1. Ba4GeS5 (I4), under 2 GPa pressure: HLE17 calculated band gap 3.1 eV
2. KScO2 (P63/mmc): DFT (LDA) cell volume per atom 13 Å^3/atom
3. TaNbCo6Al4 (I4/mmm): MACE-MPA-0 (machine-learned potential) (remark: without LO-TO splitting) maximum zone-center phonon frequency (no LO-TO splitting) 365 cm-1
4. BeCd2Te3 (P3m1), -1.2% equibiaxial strain in (0001): SevenNet-0+D3(BJ) (machine-learned potential) strain energy 1.836 meV/atom, mean biaxial stress (tension positive) -0.817 GPa
5. LiCo2GaO4 (I-42m): DFT-PBEsol wavenumber of the lowest-lying optical phonon at the Brillouin zone centre (negative if imaginary) 118.6 cm-1
6. Zr2VAlN2 (Imm2): PBEsol+DMFT calculated band gap 0.0 eV
7. ScWN3 (P21/m): DFT-PBEsol (remark: doubtful) hole conductivity effective mass (directional harmonic mean) 2.131 m_0
8. CaTa2O6 (Imm2): DD-RSH-CAM calculated minimum direct band gap 5.213 eV
9. Ge4S5Se3 (Pm), on the lattice of Pt4S5Se3: r2SCAN+D3(BJ) near-Fermi-level density of states (DOS, window half-width ≈ 0.4 eV) 0.146 states/eV per atom
10. Y4PSbBi2 (P2/m): DFT-PBEsol calculated band gap 0.0 eV
11. Sn4HgSeTe4 (R3m): HSE12 (remark: doubtful) calculated minimum direct band gap 0.865 eV
12. ordered CdS0.5Se0.5 (R3m): MS1 cell volume per atom 27 Å^3/atom